{"formula": "bixbyite In2O3", "sg": "Ia-3", "case": "Zr on In's site next to interstitial O, charge -1, on the In site with 6 O at 2.13 to 2.23 Å", "xc": "r2SCAN meta-GGA", "remark": "such values missed their lab check, which had only other elements", "initial-state In 3d binding-energy shift from the perfect crystal (mean over 2 atoms 2.8 Å from the defect's centre, the lower in value of 2 sorts there) [eV]": -0.52, "initial-state In 3d binding-energy shift from the perfect crystal (one atom 2.8 Å from the defect's centre, the higher in value of 2 sorts there) [eV]": -0.17, "initial-state In 3d binding-energy shift from the perfect crystal (one atom 3.5 Å from the defect's centre) [eV]": -0.29}
{"formula": "CuAu-I ordered In0.5Ga0.5As", "case": "Te–vacancy complex (Te_{As}–V_{As}), In and Ga in alternate (001) planes (the real alloy is mostly random), charge 0", "xc": "r2SCAN meta-GGA", "remark": "such values missed their lab check, which had only other elements; one k-point can split like atoms by about 0.3 eV", "initial-state In 3d binding-energy shift from the perfect crystal (one atom 1.1 Å from the defect's centre) [eV]": 0.28, "initial-state In 3d binding-energy shift from the perfect crystal (one atom 2.9 Å from the defect's centre) [eV]": 0.01, "initial-state Ga 2p binding-energy shift from the perfect crystal (one atom 3.7 Å from the defect's centre) [eV]": -0.48, "initial-state Ga 2p binding-energy shift from the perfect crystal (one atom 3.8 Å from the defect's centre) [eV]": 0.50, "initial-state In 3d binding-energy shift from the perfect crystal (one atom 4.0 Å from the defect's centre) [eV]": 0.21, "initial-state Ga 2p binding-energy shift from the perfect crystal (one atom 4.0 Å from the defect's centre) [eV]": 0.08}